{"compound": "trigonal silver dicyanamide (AgC2N3)", "system": "+3% [1-100] uniaxial strain, lateral dimensions fixed", "method": "DFT-HSE06", "calculated VBM–CBM gap [eV]": 4.58}